Within TASK, GeSSe [#115] ((2+2) SL) is found to have an onset of strong absorption (10 per μm) of 3.807 eV, a reflectance at 589 nm of 19.32 %, a refractive index at 589 nm of 2.568, an extinction coefficient at 589 nm of 0.035, a refractive index at 193 nm of 2.250 and an extinction coefficient at 193 nm of 1.959.